| Crystal | Space group | System | Theory | Remark | Result | experiment |
|---|---|---|---|---|---|---|
| Co2GeWO7 | Cm, no. 8 | constrained to the Co2SnWO7 lattice | PBE+U | - | maximum local spin moment 2.634 μB | - |
| VTiBa2S6 | P-3m1, no. 164 | (0001) biaxial strain, ε = +1% | PBE | - | maximum local spin moment 0.168 μB; E_strained − E_unstrained 1.285 meV atom⁻¹; mean in-plane stress (negative in compression) 0.982 GPa | - |
| Cs2LiFeF6 | P-3m1 | - | PBE | - | maximum local spin moment 3.907 μB | - |
| MoCr6Sr4O16 | C2, no. 5 | - | r2SCAN | - | maximum local spin moment 2.750 μB | - |
| Mg3CoF8 | Cmmm | -1% biaxial strain in the (100) plane | PBEsol | - | maximum local spin moment 2.682 μB; E_strained − E_unstrained 2.289 meV atom⁻¹; mean in-plane stress (negative in compression) -2.729 GPa | - |
| Li2MnF6 (lithium hexafluoromanganate(IV)) | Cmmm, no. 65 | - | r2SCAN | - | maximum local spin moment 2.721 μB | - |
| ordered Mg0.5Zn0.5VF5 | C2, no. 5 | - | PBEsol | - | maximum local spin moment 1.851 μB | - |
| MnSnSr2O6 | P-3m1, no. 164 | - | PBE0 | not the ground state | maximum local spin moment 2.626 μB | - |
| CoSi2 | P6/mmm | - | WC | doubtful | maximum local spin moment 0.001 μB | - |
| Hg3FeOF6 | P63mc, no. 186 | - | r2SCAN | - | maximum local spin moment 4.070 μB | - |
| MnS2 (manganese disulfide) | Pa-3, no. 205 | - | r2SCAN | - | maximum local spin moment 1.164 μB | MnS2 (pyrite, Pa-3): ordered moment 5 μB (for Mn) |
| VWSe2Te2 | P-6m2, no. 187 | FM | r2SCAN | - | maximum local spin moment 1.204 μB | - |
| NaCrO2 | C2/m | -3% biaxial strain in the (001) plane | PBE+U | - | maximum local spin moment 2.747 μB | - |
| HgNiP2O7 | C2/c | - | r2SCAN | - | maximum local spin moment 1.730 μB | - |
| ZrMn4P2 | P42/mnm | - | PBE | - | maximum local spin moment 0.000 μB | - |
| Na3FeO3 | P21/c | - | r2SCAN | - | maximum local spin moment 3.880 μB | - |